[BEEF-vdW on rescaled rev-vdW-DF2 geometries] single Sc-for-Si substitution 2.8 Å deep in the Si/Ti-terminated C54-TiSi₂(131) slab, a < b < c setting (remark: the same calculation in rev-vdW-DF2 missed its lab check on pure metals): reaction energy ΔE for host + Sc(s) → Sc-substituted host + Si(s) = 0.98 eV, seg. energy (ref. like site at depth 4.6 Å, negative favors this site) = -0.08 eV
[r2SCAN+rVV10 on rescaled rev-vdW-DF2 geometries] single substitutional W impurity in the surface plane of Ru(101̄1) (remark: the same calculation in rev-vdW-DF2 missed its lab check on pure metals): reaction energy ΔE for host + W(s) → W-substituted host + Ru(s) = 0.06 eV, seg. energy (ref. like site at depth 4.4 Å, negative favors this site) = 0.28 eV
[RPBE on rescaled rev-vdW-DF2 geometries] single iridium solute atom on a substitutional site 4.3 Å below the (111) surface of rhodium (remark: the same calculation in rev-vdW-DF2 missed its lab check on pure metals): reaction energy ΔE for host + Ir(s) → Ir-substituted host + Rh(s) = -0.07 eV
[rev-vdW-DF2] I in place of one Si atom in the top plane of the Si/Ti-terminated TiSi(210) surface, axes b < c < a, I relaxes off the site (remark: this method missed its lab check on pure metals): I_Si defect formation energy with chemical potentials fixed by gas-phase HI minus ½ H₂ for I and the elemental solid for Si = -0.75 eV, seg. energy (ref. like site at depth 5.0 Å, negative favors this site) = -4.36 eV
[r2SCAN+rVV10 on rescaled rev-vdW-DF2 geometries] Zr in place of one Co atom 1.9 Å below the ferromagnetic Co(0001) surface (remark: the same calculation in rev-vdW-DF2 missed its lab check on pure metals): Zr_Co defect formation energy (μ_Zr from solid Zr, μ_Co from ferromagnetic bulk Co) = 0.65 eV, seg. energy (ref. like site at depth 4.0 Å, negative favors this site) = -0.11 eV
[rev-vdW-DF2] single substitutional Ti impurity in the surface plane of Mo(111) (remark: this method missed its lab check on pure metals): reaction energy ΔE for host + Ti(s) → Ti-substituted host + Mo(s) = -0.84 eV, seg. energy (ref. like site at depth 5.2 Å, negative favors this site) = -0.25 eV
[RPBE on r2SCAN geometries] Hf on Pd's site in amorphous Pd80Si20, mean over sites (remark: not checked against measurements; a learned potential made the glass): E_sub (vs. bulk Hf and bulk Pd) = -1.41 eV
[RPBE on r2SCAN geometries] Hf on W's site in amorphous W39Si23N38, mean over sites (remark: not checked against measurements; a learned potential made the glass): E_sub (vs. bulk Hf and bulk W) = -1.74 eV
[PBEsol on r2SCAN geometries] substitutional Hf on the Ti site in amorphous TiSi, site-averaged (remark: not checked against measurements; a learned potential made the glass): E_sub (vs. bulk Hf and bulk Ti) = 0.03 eV
[RPBE on r2SCAN geometries] substitutional Pt on the Ta site in amorphous TaC, site-averaged (remark: not checked against measurements; a learned potential made the glass): E_sub (vs. bulk Pt and bulk Ta) = 1.95 eV
[r2SCAN+rVV10 on rescaled rev-vdW-DF2 geometries] Zn in place of one Ta atom 3.7 Å below the N-terminated ε-TaN(10-11) surface (remark: the same calculation in rev-vdW-DF2 missed its lab check on pure metals): reaction energy ΔE for host + Zn(s) → Zn-substituted host + Ta(s) = 3.96 eV
[RPBE on rescaled rev-vdW-DF2 geometries] one iodine atom incorporated on the aluminum sublattice of RuAl at 2.1 Å below the Al/Ru-terminated (110) face (remark: the same calculation in rev-vdW-DF2 missed its lab check on pure metals): I_Al defect formation energy with chemical potentials fixed by gas-phase HI minus ½ H₂ for I and the elemental solid for Al = 3.78 eV, seg. energy (ref. like site at depth 4.2 Å, negative favors this site) = 0.04 eV
[PBEsol on r2SCAN geometries] substitutional Y on the Ta site in amorphous Ta₅₀C₂₅N₂₅, site-averaged (remark: not checked against measurements; a learned potential made the glass): E_sub (vs. bulk Y and bulk Ta) = 0.68 eV
[RPBE on rescaled rev-vdW-DF2 geometries] S in place of one Si atom 5.0 Å below the Ni/Si-terminated NiSi(010) surface, axes b < a < c (remark: the same calculation in rev-vdW-DF2 missed its lab check on pure metals): S_Si defect formation energy with chemical potentials from gas-phase H₂S minus H₂ for S and the elemental solid for Si = 1.43 eV
[RPBE on rescaled rev-vdW-DF2 geometries] Zr in place of one Cu atom 3.6 Å below the Cu(100) surface (remark: the same calculation in rev-vdW-DF2 missed its lab check on pure metals): reaction energy ΔE for host + Zr(s) → Zr-substituted host + Cu(s) = 0.38 eV, seg. energy (ref. like site at depth 5.4 Å, negative favors this site) = 0.09 eV
[r2SCAN] substitutional Ta on the W site in amorphous Ru₄₆W₂₈N₂₆, site-averaged (remark: not checked against measurements; a learned potential made the glass; only 2 sites gave a value): E_sub (vs. bulk Ta and bulk W) = -1.40 eV
[RPBE on rescaled rev-vdW-DF2 geometries] Mg in place of one Si atom 2.6 Å below the Si/Ti-terminated Ti5Si3(0001) surface (remark: the same calculation in rev-vdW-DF2 missed its lab check on pure metals; run without spin, though it may be magnetic): reaction energy ΔE for host + Mg(s) → Mg-substituted host + Si(s) = 3.18 eV
[r2SCAN+rVV10 on rescaled rev-vdW-DF2 geometries] Al/Rh-terminated RhAl(110) with one outermost Al atom replaced by Sc (remark: the same calculation in rev-vdW-DF2 missed its lab check on pure metals): reaction energy ΔE for host + Sc(s) → Sc-substituted host + Al(s) = -0.33 eV, seg. energy (ref. like site at depth 4.3 Å, negative favors this site) = -0.56 eV
[BEEF-vdW on rescaled rev-vdW-DF2 geometries] one palladium atom replacing a host atom 1.7 Å beneath the (100) face of ferromagnetic nickel (remark: the same calculation in rev-vdW-DF2 missed its lab check on pure metals): Pd_Ni defect formation energy (μ_Pd from solid Pd, μ_Ni from ferromagnetic bulk Ni) = 0.32 eV, seg. energy (ref. like site at depth 5.2 Å, negative favors this site) = 0.05 eV
[RPBE on rescaled rev-vdW-DF2 geometries] single Sb-for-Sc substitution in the terminating Sc plane of ScSi(010), axis convention c < a < b, Sb does not stay on the substitutional site (remark: the same calculation in rev-vdW-DF2 missed its lab check on pure metals; metastable, as the impurity lies lower away from the site): substitution energy of Sb for Sc (Sb referenced to gas-phase SbH₃ minus 3/2 H₂, Sc to solid Sc) = 0.81 eV, seg. energy (ref. like site at depth 4.8 Å, negative favors this site) = -1.35 eV
[RPBE on rescaled rev-vdW-DF2 geometries] one S atom replacing one Al atom 5.7 Å under the Al-terminated (100) face of NiAl (remark: the same calculation in rev-vdW-DF2 missed its lab check on pure metals; the clean slab may be magnetic): S_Al defect formation energy with chemical potentials from gas-phase H₂S minus H₂ for S and the elemental solid for Al = 2.96 eV
[rev-vdW-DF2] single Pd-for-Rh substitution 3.3 Å deep in Si-terminated RhSi(011) (MnP prototype), crystal axes b, a, c in order of increasing length (remark: this method missed its lab check on pure metals): reaction energy ΔE for host + Pd(s) → Pd-substituted host + Rh(s) = 0.37 eV